DFT results

| Compound | Symmetry | Theory | Elastic modulus C33 [GPa] | Elastic modulus C44 [GPa] | Elastic modulus C66 [GPa] |
|---|---|---|---|---|---|
| orthorhombic Bi2 Pb1 S4 | Pnma | revPBE+D3 | 90.7 | 41.1 | 29.8 |